Simulation summary

W at the Σ9 (114)[1-10] symmetric tilt grain boundary in fcc Ir, substituting for Ir 3.1 Å from the boundary plane, one solute atom per 1.25 nm²
functional: r²SCAN
remark: this method missed its lab check
segregation energy from a substitutional site in bulk Ir (negative if bound): -0.08 eV

Zr at the coincidence interface of Ir(111) with Ta-terminated WC-type TaN(0001), substituting on the most compressed Ir site, one solute atom per 1.02 nm², matched at 16:13 surface cells, rotated by 13.9°, TaN strained by 2.7% and 2.7%
functional: r²SCAN
remark: not checked against measurements; an idealized interface, with no sites tried inside the TaN
segregation energy from a substitutional site in bulk Ir (negative if bound): 0.33 eV

Ta at the coincidence interface of Ir(111) with O-terminated α-quartz SiO2(0001), substituting for Ir 0.2 Å from the interface plane, one solute atom per 0.83 nm², matched at 13:4 surface cells, rotated by 13.9°, SiO2 strained by -0.4% and -0.4%
functional: r²SCAN
remark: not checked against measurements; an idealized interface, with no sites tried inside the SiO2; the partner has distorted; may depend strongly on the coverage
segregation energy from a substitutional site in bulk Ir (negative if bound): -1.37 eV